[HSE06 hybrid DFT] YIrGa [Pnma], (001) surface, 7.7 Å film: E_vac − EF = 2.88 eV
[r2SCAN meta-GGA] ordered Ag2Te0.5Se2.5 (110) [I4/m], slab thickness = 12.3 Å: E_vac − EF = 4.96 eV
[HSE06 hybrid DFT] NbSn2 (101) [I4/mcm], slab thickness = 8.6 Å: E_vac − EF = 4.34 eV
[r2SCAN meta-GGA] Nb3B4 (010) [Immm], slab thickness = 8.2 Å: E_vac − EF = 4.40 eV [experimental value: Nb3B4 (Immm): work function = 3.89 eV (298 K)]
[HSE06 hybrid DFT] Ta2NbMo3 [P4/mmm], (110) surface, 6.8 Å film: E_vac − EF = 4.73 eV
[OFR2] AgSnBi (110) [I4mm], slab thickness = 11.9 Å: E_vac − EF = 4.04 eV
[r2SCAN meta-GGA] LaAu3Al3, (100) surface slab, ca. 9 Å thick, in the ordered crystal's own setting, outermost Al sites occupied by Tl: E_vac − EF = 3.94 eV
[HSE06 hybrid DFT] PdZn8 [I4/mmm], (100) surface, 8.1 Å film: E_vac − EF = 3.77 eV
[r2SCAN meta-GGA] LaTiIr2Ga (100) [I-4m2], slab thickness = 8.1 Å: E_vac − EF = 3.60 eV
[HSE06 hybrid DFT] Mg2Pd3Sb, (11-20) surface slab, ca. 9 Å thick, in the ordered crystal's own setting, outermost Mg sites occupied by Ca: E_vac − EF = 2.84 eV
[GGA-PBEsol] ScTi4In5 (101) [P4/mmm], slab thickness = 11.9 Å: E_vac − EF = 3.76 eV
[DFT-LDA] CaZnIn4 [Cmcm], (110) surface, 13.0 Å film: E_vac − EF = 3.50 eV